Relaxed structures from a DFT study of the reaction N-H* + SiH3Cl → N-SiH3* + HCl (first ligand exchange) on β-Si3N4(0001) with 6.0 NH2 and 6.0 NH per nm²

They can include metastable forms, forms that only their symmetry keeps from distorting, and reference structures, such as a clean host or a free molecule. Many lattices were held, and may come from another functional. Learned potentials proposed many of the starting structures, and made any amorphous part.

A slab (1 Cl, 48 H, 69 N and 46 Si atoms), relaxed in r2SCAN+rVV10 with the first 60 atoms held:
164
Lattice="13.1581 0 0 -6.5791 11.3953 0 0 0 25" pbc="T T F"
H 10.907 0.976 6
H 6.859 1.361 6
H 1.971 1.461 6
H 4.328 4.775 6
H 0.28 5.159 6
H 8.55 5.26 6
H -2.251 8.573 6
H 6.859 8.958 6
H 1.971 9.058 6
H 4.546 1.866 6.36
H -0.657 2.727 6.36
H 9.269 3.005 6.359
H -2.033 5.664 6.36
H 5.922 6.525 6.36
H 2.689 6.803 6.359
H 4.546 9.463 6.36
H -0.657 10.323 6.36
H -3.89 10.602 6.359
N 8.772 0 7.197
Si 10.487 0.212 7.197
Si 7.731 1.379 7.197
Si 1.52 2.207 7.197
N -0.203 2.392 7.197
N 4.609 2.426 7.197
N 8.752 2.779 7.197
N 2.193 3.798 7.197
Si 3.908 4.011 7.197
Si 1.152 5.177 7.197
Si 8.099 6.006 7.197
N -1.97 6.225 7.197
N 6.376 6.191 7.197
N 2.173 6.577 7.197
N -4.386 7.597 7.197
Si -2.672 7.809 7.197
Si 7.731 8.975 7.197
Si 1.52 9.804 7.197
N -0.203 9.989 7.197
N 4.609 10.023 7.197
N -4.406 10.375 7.197
N 4.386 0 8.649
N 10.985 1.02 8.649
N 1.97 1.372 8.649
N 6.783 1.406 8.649
Si 5.059 1.591 8.649
Si -1.152 2.42 8.649
Si 9.251 3.586 8.649
N -2.193 3.799 8.649
N 4.406 4.818 8.649
N 0.203 5.205 8.649
N 8.549 5.171 8.649
Si -1.52 5.389 8.649
Si 5.427 6.218 8.649
Si 2.672 7.384 8.649
N 4.386 7.597 8.649
N -2.173 8.617 8.649
N 1.97 8.969 8.649
N 6.782 9.003 8.649
Si 5.059 9.188 8.649
Si -1.152 10.017 8.649
Si -3.908 11.183 8.649
N 8.772 -0.001 10.129
Si 10.491 0.202 10.101
Si 7.738 1.39 10.102
Si 1.505 2.209 10.102
N -0.219 2.391 10.094
N 4.618 2.414 10.094
N 8.76 2.792 10.093
N 2.193 3.799 10.13
Si 3.914 3.998 10.101
Si 1.16 5.19 10.102
Si 8.085 6.006 10.101
N -1.961 6.211 10.094
N 6.36 6.19 10.094
N 2.182 6.593 10.096
N -4.385 7.595 10.127
Si -2.664 7.796 10.101
Si 7.741 8.986 10.099
Si 1.506 9.803 10.105
N -0.219 9.987 10.093
N 4.617 10.011 10.094
N -4.4 10.39 10.093
Si 5.079 9.183 11.548
N 4.384 0.002 11.642
N 10.99 1.001 11.556
N 1.951 1.378 11.556
N 6.796 1.418 11.556
Si 5.077 1.587 11.556
Si -1.162 2.406 11.557
Si 9.247 3.6 11.554
N -2.192 3.797 11.644
N 4.41 4.802 11.555
N 0.217 5.221 11.557
N 8.531 5.173 11.554
Si -1.504 5.383 11.555
Si 5.416 6.206 11.555
Si 2.666 7.405 11.558
N -2.172 8.6 11.553
N 1.949 8.976 11.563
N 6.797 9.011 11.552
Si -1.167 10.006 11.552
Si -3.913 11.201 11.554
N 4.387 7.598 11.651
N -0.158 2.417 12.94
N 4.566 2.453 12.937
N 8.754 2.723 12.934
N -2.019 6.25 12.934
N 6.423 6.219 12.936
N 2.185 6.52 12.942
N -0.165 10.014 12.931
N 4.578 10.059 12.929
N -4.405 10.322 12.934
Si 10.475 0.231 13.021
Si 7.723 1.361 13.021
Si 1.537 2.209 13.02
Si 3.899 4.023 13.017
Si 1.145 5.162 13.02
Si 8.118 6.004 13.018
Si -2.682 7.822 13.016
Si 7.726 8.959 13.014
Si 1.525 9.813 13.033
N 8.775 -0.001 13.176
N 2.194 3.799 13.182
N 8.77 7.595 13.181
H 4.157 1.819 13.625
H 9.507 2.685 13.622
H -0.5 3.091 13.625
H -2.429 5.617 13.622
H 2.963 6.432 13.599
H 6.079 6.891 13.622
H -3.65 10.279 13.619
H -0.512 10.669 13.632
H 4.297 9.412 13.658
N 10.911 1.115 14.435
N 6.734 1.295 14.432
N 2.106 1.377 14.424
N 4.338 4.933 14.422
N 0.142 5.1 14.425
N 8.677 5.171 14.424
N -2.236 8.72 14.423
N 6.727 8.909 14.431
H 1.835 7.986 14.483
N 1.895 8.997 14.505
H 1.8 0.425 14.566
H 11.885 1.329 14.596
H 6.077 2.049 14.585
H 8.369 4.219 14.562
H 5.321 5.129 14.557
H -0.518 5.855 14.556
H -1.25 8.91 14.553
H 6.146 9.72 14.598
H 2.678 9.308 15.062
H 10.428 0.845 15.281
H 7.238 1.058 15.277
H 2.068 1.913 15.281
H 3.907 4.612 15.28
H 0.636 4.892 15.283
H 8.636 5.705 15.282
H -2.665 8.394 15.279
H 7.236 8.66 15.27
H -0.417 10.27 16.2
H 0.85 8.381 17.141
Si 0.49 9.804 17.263
Cl 2.198 10.974 17.262
H -0.128 10.039 18.59

A slab (1 Cl, 48 H, 69 N and 46 Si atoms), relaxed in r2SCAN+rVV10 with the first 60 atoms held:
164
Lattice="13.1581 0 0 -6.5791 11.3953 0 0 0 25" pbc="T T F"
H 10.907 0.976 6
H 6.859 1.361 6
H 1.971 1.461 6
H 4.328 4.775 6
H 0.28 5.159 6
H 8.55 5.26 6
H -2.251 8.573 6
H 6.859 8.958 6
H 1.971 9.058 6
H 4.546 1.866 6.36
H -0.657 2.727 6.36
H 9.269 3.005 6.359
H -2.033 5.664 6.36
H 5.922 6.525 6.36
H 2.689 6.803 6.359
H 4.546 9.463 6.36
H -0.657 10.323 6.36
H -3.89 10.602 6.359
N 8.772 0 7.197
Si 10.487 0.212 7.197
Si 7.731 1.379 7.197
Si 1.52 2.207 7.197
N -0.203 2.392 7.197
N 4.609 2.426 7.197
N 8.752 2.779 7.197
N 2.193 3.798 7.197
Si 3.908 4.011 7.197
Si 1.152 5.177 7.197
Si 8.099 6.006 7.197
N -1.97 6.225 7.197
N 6.376 6.191 7.197
N 2.173 6.577 7.197
N -4.386 7.597 7.197
Si -2.672 7.809 7.197
Si 7.731 8.975 7.197
Si 1.52 9.804 7.197
N -0.203 9.989 7.197
N 4.609 10.023 7.197
N -4.406 10.375 7.197
N 4.386 0 8.649
N 10.985 1.02 8.649
N 1.97 1.372 8.649
N 6.783 1.406 8.649
Si 5.059 1.591 8.649
Si -1.152 2.42 8.649
Si 9.251 3.586 8.649
N -2.193 3.799 8.649
N 4.406 4.818 8.649
N 0.203 5.205 8.649
N 8.549 5.171 8.649
Si -1.52 5.389 8.649
Si 5.427 6.218 8.649
Si 2.672 7.384 8.649
N 4.386 7.597 8.649
N -2.173 8.617 8.649
N 1.97 8.969 8.649
N 6.782 9.003 8.649
Si 5.059 9.188 8.649
Si -1.152 10.017 8.649
Si -3.908 11.183 8.649
Si 10.493 0.204 10.103
Si 7.738 1.393 10.103
Si 1.506 2.209 10.101
N -0.218 2.394 10.092
N 4.619 2.413 10.095
N 8.762 2.791 10.094
N 2.192 3.801 10.128
Si 3.912 3.998 10.101
Si 1.157 5.188 10.103
Si 8.088 6.007 10.1
N -1.959 6.214 10.093
N 6.362 6.187 10.091
N 2.182 6.591 10.097
N -4.385 7.597 10.121
Si -2.666 7.797 10.099
Si 7.738 8.986 10.105
Si 1.505 9.807 10.092
N -0.219 9.987 10.098
N 4.611 10.008 10.1
N -4.4 10.391 10.094
N 2.19 11.394 10.132
N 8.531 5.17 11.549
N 10.975 1.019 11.55
N 1.957 1.384 11.553
N 6.797 1.42 11.56
Si 5.076 1.587 11.558
Si -1.164 2.414 11.552
Si 9.252 3.603 11.555
N -2.189 3.807 11.642
N 4.405 4.804 11.554
N 0.221 5.237 11.56
Si -1.503 5.394 11.559
Si 5.423 6.201 11.553
Si 2.681 7.394 11.551
N 4.392 7.593 11.645
N -2.168 8.599 11.55
N 1.954 8.969 11.555
N 6.797 9.006 11.556
Si 5.082 9.184 11.56
Si -1.172 10.003 11.556
Si -3.918 11.202 11.557
N 4.386 0 11.65
N -0.153 2.435 12.926
N 4.564 2.451 12.94
N 8.761 2.732 12.94
N 6.42 6.201 12.937
N -2.008 6.262 12.941
N -0.16 10.011 12.949
N 4.567 10.065 12.923
N -4.424 10.333 12.933
Si 10.498 0.246 13.032
Si 7.724 1.383 13.027
Si 1.538 2.217 13.017
Si 3.904 4.023 13.018
Si 1.142 5.166 13.026
Si 8.116 6.001 13.013
N 2.185 6.548 12.971
Si -2.697 7.827 13.011
Si 7.723 8.961 13.028
Si 1.529 9.864 12.957
N 8.765 7.588 13.14
N 8.779 0.012 13.177
N 2.197 3.811 13.173
H 4.139 1.819 13.622
H 9.512 2.681 13.633
H -0.502 3.098 13.619
H -2.437 5.629 13.619
H 3 6.378 13.575
H 6.084 6.89 13.612
H -3.681 10.302 13.633
H -0.497 10.706 13.62
H 4.653 9.576 13.811
H 1.785 7.895 14.154
N 10.925 1.137 14.437
N 6.727 1.288 14.427
N 2.102 1.393 14.423
N 4.324 4.945 14.413
N 0.147 5.106 14.428
N 8.693 5.184 14.418
N -2.313 8.754 14.405
N 1.948 8.892 14.445
H 11.91 1.36 14.507
N 6.796 8.843 14.457
H 1.766 0.451 14.578
H 6.049 2.024 14.573
H 8.391 4.234 14.58
H 5.298 5.174 14.559
H -0.546 5.828 14.569
H -1.349 8.968 14.61
H 2.97 8.968 14.664
H 6.166 9.524 14.864
H 7.197 8.288 15.199
H -2.814 8.502 15.247
H 10.65 0.623 15.274
H 7.222 1.064 15.282
H 2.055 1.937 15.275
H 3.877 4.656 15.273
H 0.607 4.844 15.289
H 8.684 5.727 15.271
H -0.176 9.12 15.93
Si 1.287 9.303 16.087
Cl 4.227 9.621 16.232
H 1.513 10.718 16.416
H 1.727 8.308 17.074

A slab (1 Cl, 48 H, 69 N and 46 Si atoms), relaxed in r2SCAN+rVV10 with the first 60 atoms held:
164
Lattice="13.1581 0 0 -6.5791 11.3953 0 0 0 25" pbc="T T F"
H 10.907 0.976 6
H 6.859 1.361 6
H 1.971 1.461 6
H 4.328 4.775 6
H 0.28 5.159 6
H 8.55 5.26 6
H -2.251 8.573 6
H 6.859 8.958 6
H 1.971 9.058 6
H 4.546 1.866 6.36
H -0.657 2.727 6.36
H 9.269 3.005 6.359
H -2.033 5.664 6.36
H 5.922 6.525 6.36
H 2.689 6.803 6.359
H 4.546 9.463 6.36
H -0.657 10.323 6.36
H -3.89 10.602 6.359
N 8.772 0 7.197
Si 10.487 0.212 7.197
Si 7.731 1.379 7.197
Si 1.52 2.207 7.197
N -0.203 2.392 7.197
N 4.609 2.426 7.197
N 8.752 2.779 7.197
N 2.193 3.798 7.197
Si 3.908 4.011 7.197
Si 1.152 5.177 7.197
Si 8.099 6.006 7.197
N -1.97 6.225 7.197
N 6.376 6.191 7.197
N 2.173 6.577 7.197
N -4.386 7.597 7.197
Si -2.672 7.809 7.197
Si 7.731 8.975 7.197
Si 1.52 9.804 7.197
N -0.203 9.989 7.197
N 4.609 10.023 7.197
N -4.406 10.375 7.197
N 4.386 0 8.649
N 10.985 1.02 8.649
N 1.97 1.372 8.649
N 6.783 1.406 8.649
Si 5.059 1.591 8.649
Si -1.152 2.42 8.649
Si 9.251 3.586 8.649
N -2.193 3.799 8.649
N 4.406 4.818 8.649
N 0.203 5.205 8.649
N 8.549 5.171 8.649
Si -1.52 5.389 8.649
Si 5.427 6.218 8.649
Si 2.672 7.384 8.649
N 4.386 7.597 8.649
N -2.173 8.617 8.649
N 1.97 8.969 8.649
N 6.782 9.003 8.649
Si 5.059 9.188 8.649
Si -1.152 10.017 8.649
Si -3.908 11.183 8.649
N 8.774 0.001 10.136
Si 10.498 0.201 10.105
Si 7.742 1.396 10.101
Si 1.505 2.211 10.1
N -0.223 2.39 10.096
N 4.623 2.418 10.089
N 8.763 2.796 10.098
N 2.19 3.801 10.121
Si 3.911 4.001 10.107
Si 1.156 5.186 10.102
Si 8.085 6.008 10.103
N -1.96 6.21 10.095
N 6.359 6.186 10.098
N 2.176 6.592 10.095
N -4.386 7.597 10.121
Si -2.667 7.794 10.1
Si 7.737 8.987 10.109
Si 1.505 9.81 10.085
N -0.216 9.986 10.093
N 4.614 10.007 10.102
N -4.401 10.391 10.09
N 1.957 1.387 11.549
Si 5.081 1.583 11.542
Si 2.68 7.395 11.543
N 1.954 8.974 11.546
Si -1.178 10.002 11.543
Si -3.911 11.21 11.543
N 4.39 0 11.622
N 10.981 1.004 11.564
N 6.805 1.418 11.558
Si -1.162 2.409 11.561
Si 9.249 3.614 11.558
N 4.397 4.796 11.568
N 0.221 5.232 11.561
N 8.529 5.182 11.559
Si -1.502 5.394 11.563
Si 5.412 6.193 11.559
N 4.388 7.59 11.632
N -2.164 8.594 11.552
N 6.803 9.016 11.567
Si 5.088 9.176 11.559
N -2.189 3.804 11.651
N -0.15 2.418 12.938
N 4.572 2.428 12.92
N 8.763 2.734 12.941
N 6.413 6.217 12.939
N -2.011 6.262 12.945
Si 1.519 9.871 12.935
N -0.167 10.03 12.931
N 4.535 10.033 12.931
N -4.394 10.347 12.918
Si 10.495 0.222 13.035
Si 7.72 1.392 13.028
Si 1.549 2.213 13.022
Si 3.915 3.993 13.05
Si 1.151 5.157 13.023
Si 8.106 6.019 13.025
N 2.171 6.547 12.953
Si -2.696 7.831 13.021
Si 7.743 8.99 13.048
N 8.763 7.6 13.146
N 8.775 0.012 13.207
N 2.2 3.809 13.158
H 4.174 1.799 13.617
H 9.51 2.703 13.636
H -0.486 3.093 13.626
H -2.442 5.632 13.624
H -3.664 10.34 13.628
H -0.504 10.728 13.599
H 2.916 6.561 13.653
H 5.939 6.625 13.742
H 4.625 9.487 13.787
H 1.435 7.936 14.182
N 10.946 1.093 14.447
N 6.723 1.312 14.433
N 2.122 1.405 14.426
N 0.161 5.102 14.429
N 8.667 5.2 14.436
N -2.289 8.738 14.422
N 1.833 8.865 14.423
N 4.461 4.604 14.547
H 1.823 0.466 14.643
H 11.921 1.339 14.552
H 6.03 2.039 14.562
H 8.353 4.253 14.593
H 5.463 4.727 14.619
H -0.558 5.8 14.56
H 2.849 8.589 14.598
H -1.337 8.987 14.636
N 6.964 9.179 14.554
H 6.489 10.063 14.686
H 4.025 5.381 15.032
H 6.402 8.459 14.995
H -2.851 8.577 15.245
H 10.557 0.741 15.313
H 7.226 1.135 15.293
H 2.238 1.976 15.252
H 0.629 4.859 15.292
H 8.615 5.751 15.284
Cl 4.278 7.721 15.61
H -0.001 10.049 15.936
Si 1.341 9.441 16.054
H 2.324 10.457 16.473
H 1.306 8.277 16.956

A slab (1 Cl, 48 H, 69 N and 46 Si atoms), relaxed in r2SCAN+rVV10 with the first 60 atoms held:
164
Lattice="13.1581 0 0 -6.5791 11.3953 0 0 0 25" pbc="T T F"
H 10.907 0.976 6
H 6.859 1.361 6
H 1.971 1.461 6
H 4.328 4.775 6
H 0.28 5.159 6
H 8.55 5.26 6
H -2.251 8.573 6
H 6.859 8.958 6
H 1.971 9.058 6
H 4.546 1.866 6.36
H -0.657 2.727 6.36
H 9.269 3.005 6.359
H -2.033 5.664 6.36
H 5.922 6.525 6.36
H 2.689 6.803 6.359
H 4.546 9.463 6.36
H -0.657 10.323 6.36
H -3.89 10.602 6.359
N 8.772 0 7.197
Si 10.487 0.212 7.197
Si 7.731 1.379 7.197
Si 1.52 2.207 7.197
N -0.203 2.392 7.197
N 4.609 2.426 7.197
N 8.752 2.779 7.197
N 2.193 3.798 7.197
Si 3.908 4.011 7.197
Si 1.152 5.177 7.197
Si 8.099 6.006 7.197
N -1.97 6.225 7.197
N 6.376 6.191 7.197
N 2.173 6.577 7.197
N -4.386 7.597 7.197
Si -2.672 7.809 7.197
Si 7.731 8.975 7.197
Si 1.52 9.804 7.197
N -0.203 9.989 7.197
N 4.609 10.023 7.197
N -4.406 10.375 7.197
N 4.386 0 8.649
N 10.985 1.02 8.649
N 1.97 1.372 8.649
N 6.783 1.406 8.649
Si 5.059 1.591 8.649
Si -1.152 2.42 8.649
Si 9.251 3.586 8.649
N -2.193 3.799 8.649
N 4.406 4.818 8.649
N 0.203 5.205 8.649
N 8.549 5.171 8.649
Si -1.52 5.389 8.649
Si 5.427 6.218 8.649
Si 2.672 7.384 8.649
N 4.386 7.597 8.649
N -2.173 8.617 8.649
N 1.97 8.969 8.649
N 6.782 9.003 8.649
Si 5.059 9.188 8.649
Si -1.152 10.017 8.649
Si -3.908 11.183 8.649
Si 10.499 0.198 10.107
Si 7.746 1.39 10.1
Si 1.501 2.212 10.098
N -0.224 2.399 10.098
N 4.623 2.426 10.084
N 8.768 2.791 10.096
N 2.185 3.805 10.125
Si 3.909 4.004 10.11
Si 1.154 5.188 10.103
Si 8.089 6.005 10.104
N -1.955 6.21 10.097
N 6.362 6.178 10.097
N 2.186 6.589 10.104
N 8.772 7.595 10.117
Si -2.669 7.794 10.099
Si 7.737 8.986 10.108
Si 1.499 9.807 10.102
N -0.219 9.983 10.086
N 4.617 10.005 10.102
N -4.41 10.394 10.086
N 2.198 11.388 10.134
N 1.95 1.395 11.55
N 6.804 1.413 11.547
Si 5.085 1.567 11.52
Si 2.714 7.444 11.504
N -2.169 8.592 11.549
Si -1.196 10.009 11.524
Si -3.923 11.214 11.538
N 4.371 0.001 11.584
N 10.991 0.992 11.567
Si -1.166 2.404 11.564
Si 9.245 3.608 11.561
N 4.379 4.809 11.58
N 8.534 5.181 11.559
N 0.23 5.266 11.579
Si -1.512 5.397 11.569
Si 5.426 6.191 11.56
N 4.406 7.596 11.609
N 1.914 8.959 11.582
N 6.81 9.019 11.568
Si 5.102 9.189 11.566
N -2.188 3.803 11.656
N -0.136 2.446 12.929
N 4.571 2.396 12.895
N 8.754 2.722 12.937
N 6.412 6.208 12.941
N 4.532 10.02 12.94
N -0.211 10.078 12.9
N -4.399 10.354 12.916
Si 10.477 0.205 13.036
Si 7.715 1.369 13.028
Si 1.558 2.22 13.024
Si 1.14 5.121 13.034
Si 8.104 6.019 13.027
N -2.017 6.264 12.951
N 2.252 6.575 13.022
Si -2.698 7.84 13.025
Si 1.466 9.839 13.025
Si 3.951 3.956 13.057
N 8.763 7.6 13.149
Si 7.742 8.993 13.059
N 2.224 3.825 13.158
N 2.186 11.387 13.192
H 4.232 1.771 13.623
H 9.502 2.683 13.631
H -2.474 5.638 13.62
H 3.13 6.42 13.551
H 1.875 7.338 13.649
H -3.675 10.36 13.631
H -0.54 10.784 13.562
H -0.517 3.04 13.663
H 5.924 6.596 13.754
H 4.451 9.405 13.753
N 10.93 1.124 14.421
N 6.718 1.287 14.426
N 2.117 1.422 14.433
N 0.195 5.199 14.446
N 8.674 5.196 14.431
N -2.288 8.735 14.427
H -0.572 5.856 14.501
N 1.604 8.884 14.479
H 11.916 1.301 14.56
H 6.072 2.034 14.636
H 8.371 4.244 14.583
N 4.512 4.483 14.571
H 5.519 4.588 14.62
H 0.674 8.494 14.636
H -1.389 9.149 14.6
N 6.961 9.18 14.56
H 6.424 10.035 14.646
H 1.806 0.489 14.661
H 6.395 8.438 14.966
H 4.124 5.285 15.063
H 10.499 0.811 15.282
H 7.168 0.931 15.261
H 2.259 1.996 15.253
H 0.675 5.069 15.326
H 8.614 5.74 15.283
Cl 4.369 7.467 15.339
H -2.857 8.622 15.253
H 3.492 10.163 15.891
Si 2.187 9.492 16.012
H 1.227 10.562 16.452
H 2.13 8.455 17.058

A slab (1 Cl, 48 H, 69 N and 46 Si atoms), relaxed in r2SCAN+rVV10 with the first 60 atoms held:
164
Lattice="13.1581 0 0 -6.5791 11.3953 0 0 0 25" pbc="T T F"
H 10.907 0.976 6
H 6.859 1.361 6
H 1.971 1.461 6
H 4.328 4.775 6
H 0.28 5.159 6
H 8.55 5.26 6
H -2.251 8.573 6
H 6.859 8.958 6
H 1.971 9.058 6
H 4.546 1.866 6.36
H -0.657 2.727 6.36
H 9.269 3.005 6.359
H -2.033 5.664 6.36
H 5.922 6.525 6.36
H 2.689 6.803 6.359
H 4.546 9.463 6.36
H -0.657 10.323 6.36
H -3.89 10.602 6.359
N 8.772 0 7.197
Si 10.487 0.212 7.197
Si 7.731 1.379 7.197
Si 1.52 2.207 7.197
N -0.203 2.392 7.197
N 4.609 2.426 7.197
N 8.752 2.779 7.197
N 2.193 3.798 7.197
Si 3.908 4.011 7.197
Si 1.152 5.177 7.197
Si 8.099 6.006 7.197
N -1.97 6.225 7.197
N 6.376 6.191 7.197
N 2.173 6.577 7.197
N -4.386 7.597 7.197
Si -2.672 7.809 7.197
Si 7.731 8.975 7.197
Si 1.52 9.804 7.197
N -0.203 9.989 7.197
N 4.609 10.023 7.197
N -4.406 10.375 7.197
N 4.386 0 8.649
N 10.985 1.02 8.649
N 1.97 1.372 8.649
N 6.783 1.406 8.649
Si 5.059 1.591 8.649
Si -1.152 2.42 8.649
Si 9.251 3.586 8.649
N -2.193 3.799 8.649
N 4.406 4.818 8.649
N 0.203 5.205 8.649
N 8.549 5.171 8.649
Si -1.52 5.389 8.649
Si 5.427 6.218 8.649
Si 2.672 7.384 8.649
N 4.386 7.597 8.649
N -2.173 8.617 8.649
N 1.97 8.969 8.649
N 6.782 9.003 8.649
Si 5.059 9.188 8.649
Si -1.152 10.017 8.649
Si -3.908 11.183 8.649
Si 10.494 0.2 10.102
Si 7.739 1.391 10.101
Si 1.505 2.209 10.101
N -0.22 2.391 10.094
N 4.619 2.415 10.092
N 8.76 2.792 10.094
N 2.192 3.799 10.131
Si 3.914 3.999 10.102
Si 1.158 5.189 10.102
Si 8.085 6.006 10.103
N -1.962 6.211 10.094
N 6.359 6.189 10.096
N 2.18 6.591 10.095
N -4.386 7.596 10.131
Si -2.665 7.796 10.101
Si 7.739 8.987 10.101
Si 1.507 9.804 10.101
N -0.217 9.985 10.093
N 4.618 10.009 10.095
N -4.399 10.389 10.091
N 2.193 11.394 10.133
Si 5.077 1.585 11.55
Si -1.167 10.005 11.55
Si -3.91 11.202 11.548
N 4.387 0.001 11.633
N 10.987 1.003 11.557
N 1.95 1.376 11.553
N 6.797 1.421 11.556
Si -1.165 2.408 11.556
Si 9.245 3.602 11.556
N -2.194 3.799 11.646
N 4.41 4.798 11.56
N 0.213 5.218 11.556
N 8.528 5.175 11.558
Si -1.507 5.386 11.556
Si 5.416 6.203 11.559
Si 2.669 7.397 11.556
N -2.166 8.597 11.555
N 1.953 8.972 11.56
N 6.798 9.019 11.557
Si 5.079 9.183 11.554
N 4.387 7.596 11.651
N -0.16 2.419 12.938
N 4.557 2.439 12.931
N 8.757 2.723 12.937
N -2.022 6.25 12.938
N 6.42 6.217 12.941
N 2.172 6.522 12.938
N -0.164 10.031 12.931
N 4.56 10.055 12.928
N -4.391 10.325 12.927
Si 10.475 0.23 13.022
Si 7.722 1.366 13.02
Si 1.535 2.206 13.018
Si 3.897 4.012 13.019
Si 1.142 5.157 13.018
Si 8.115 6.007 13.024
Si -2.685 7.823 13.019
Si 7.734 8.97 13.018
Si 1.528 9.816 13.009
N 8.771 0 13.188
N 2.191 3.795 13.178
N 8.768 7.598 13.18
H 4.137 1.805 13.612
H 9.511 2.681 13.624
H -0.496 3.101 13.62
H -2.447 5.618 13.619
H 2.927 6.469 13.622
H 6.072 6.872 13.64
H -3.636 10.282 13.613
H -0.5 10.72 13.607
H 4.232 9.424 13.654
N 10.918 1.121 14.432
N 6.72 1.295 14.426
N 2.099 1.374 14.422
N 4.343 4.878 14.443
N 0.143 5.093 14.425
N 8.675 5.177 14.431
N -2.246 8.729 14.422
N 6.756 8.96 14.436
H 6.044 2.037 14.549
H -0.543 5.825 14.546
H 4.364 7.61 14.521
H 1.557 8.025 14.485
N 1.978 8.951 14.466
H 1.796 0.418 14.554
H 11.896 1.344 14.556
H 8.362 4.223 14.551
H 5.325 5.075 14.591
H -1.268 8.951 14.551
H 6.169 9.768 14.6
H 10.501 0.784 15.289
H 7.222 1.11 15.285
H 2.038 1.906 15.28
H 3.916 4.533 15.293
H 0.638 4.899 15.286
H 8.559 5.705 15.287
H -2.674 8.411 15.282
H 7.221 8.663 15.284
H 1.658 9.476 15.276
Si 4.069 7.855 15.928
H 4.16 9.276 16.326
H 2.833 7.214 16.424
Cl 5.598 6.904 17.008

A slab (1 Cl, 48 H, 69 N and 46 Si atoms), relaxed in r2SCAN+rVV10 with the first 60 atoms held:
164
Lattice="13.1581 0 0 -6.5791 11.3953 0 0 0 25" pbc="T T F"
H 10.907 0.976 6
H 6.859 1.361 6
H 1.971 1.461 6
H 4.328 4.775 6
H 0.28 5.159 6
H 8.55 5.26 6
H -2.251 8.573 6
H 6.859 8.958 6
H 1.971 9.058 6
H 4.546 1.866 6.36
H -0.657 2.727 6.36
H 9.269 3.005 6.359
H -2.033 5.664 6.36
H 5.922 6.525 6.36
H 2.689 6.803 6.359
H 4.546 9.463 6.36
H -0.657 10.323 6.36
H -3.89 10.602 6.359
N 8.772 0 7.197
Si 10.487 0.212 7.197
Si 7.731 1.379 7.197
Si 1.52 2.207 7.197
N -0.203 2.392 7.197
N 4.609 2.426 7.197
N 8.752 2.779 7.197
N 2.193 3.798 7.197
Si 3.908 4.011 7.197
Si 1.152 5.177 7.197
Si 8.099 6.006 7.197
N -1.97 6.225 7.197
N 6.376 6.191 7.197
N 2.173 6.577 7.197
N -4.386 7.597 7.197
Si -2.672 7.809 7.197
Si 7.731 8.975 7.197
Si 1.52 9.804 7.197
N -0.203 9.989 7.197
N 4.609 10.023 7.197
N -4.406 10.375 7.197
N 4.386 0 8.649
N 10.985 1.02 8.649
N 1.97 1.372 8.649
N 6.783 1.406 8.649
Si 5.059 1.591 8.649
Si -1.152 2.42 8.649
Si 9.251 3.586 8.649
N -2.193 3.799 8.649
N 4.406 4.818 8.649
N 0.203 5.205 8.649
N 8.549 5.171 8.649
Si -1.52 5.389 8.649
Si 5.427 6.218 8.649
Si 2.672 7.384 8.649
N 4.386 7.597 8.649
N -2.173 8.617 8.649
N 1.97 8.969 8.649
N 6.782 9.003 8.649
Si 5.059 9.188 8.649
Si -1.152 10.017 8.649
Si -3.908 11.183 8.649
N 8.773 -0.001 10.13
Si 10.494 0.2 10.102
Si 7.738 1.39 10.101
Si 1.505 2.208 10.102
N -0.219 2.391 10.095
N 4.617 2.414 10.094
N 8.76 2.792 10.094
N 2.193 3.798 10.132
Si 3.914 3.999 10.101
Si 1.159 5.188 10.102
Si 8.085 6.006 10.101
N -1.961 6.211 10.094
N 6.361 6.19 10.094
N 2.182 6.59 10.094
N -4.386 7.597 10.132
Si -2.664 7.797 10.102
Si 7.738 8.987 10.101
Si 1.506 9.805 10.1
N -0.218 9.989 10.093
N 4.618 10.01 10.095
N -4.399 10.39 10.094
N 4.386 0.001 11.644
N 10.992 1 11.556
N 1.951 1.376 11.556
N 6.794 1.421 11.554
Si 5.075 1.588 11.555
Si -1.163 2.406 11.557
Si 9.246 3.601 11.555
N -2.193 3.797 11.646
N 4.412 4.801 11.556
N 0.216 5.218 11.556
N 8.532 5.174 11.555
Si -1.504 5.383 11.555
Si 5.417 6.207 11.556
Si 2.669 7.399 11.554
N 4.387 7.597 11.649
N -2.166 8.599 11.555
N 1.953 8.971 11.554
N 6.795 9.018 11.556
Si 5.075 9.185 11.558
Si -1.164 10.007 11.553
Si -3.912 11.199 11.555
N -0.158 2.419 12.939
N 4.563 2.452 12.937
N 8.751 2.727 12.937
N -2.015 6.248 12.937
N 6.424 6.22 12.937
N 2.179 6.522 12.937
N -0.16 10.022 12.935
N 4.56 10.049 12.942
N -4.4 10.32 12.937
Si 10.473 0.229 13.02
Si 7.722 1.364 13.017
Si 1.537 2.209 13.019
Si 3.898 4.024 13.018
Si 1.145 5.161 13.018
Si 8.119 6.006 13.018
Si -2.677 7.821 13.017
Si 7.731 8.956 13.013
Si 1.534 9.808 13.011
N 8.769 0.001 13.173
N 2.194 3.798 13.183
N -4.381 7.595 13.18
H 4.145 1.818 13.62
H 9.512 2.674 13.615
H -0.498 3.097 13.621
H -2.439 5.615 13.618
H 2.941 6.468 13.615
H 6.087 6.899 13.62
H 4.134 9.417 13.622
H -3.638 10.269 13.615
H -0.493 10.711 13.612
N 10.898 1.138 14.424
N 6.726 1.285 14.426
N 2.101 1.375 14.423
N 4.341 4.929 14.424
N 0.143 5.093 14.424
N 8.68 5.174 14.425
N -2.237 8.724 14.424
N 6.724 8.891 14.42
N 2.08 8.975 14.427
H 1.793 0.42 14.55
H 1.776 8.012 14.511
H -1.257 8.944 14.545
H 6.055 9.644 14.517
H 11.874 1.346 14.584
H 6.062 2.031 14.579
H 8.377 4.218 14.553
H 5.325 5.129 14.55
H -0.529 5.838 14.552
H 10.423 0.859 15.273
H 7.224 1.045 15.274
H 2.032 1.905 15.282
H 3.918 4.596 15.281
H 0.639 4.888 15.282
H 8.611 5.705 15.283
H -2.651 8.388 15.283
H 7.237 8.742 15.28
H 1.865 9.494 15.272
H 5.039 10.2 16.367
H 3.615 8.292 16.938
Si 4.079 9.634 17.333
Cl 2.454 10.91 17.402
H 4.668 9.61 18.689
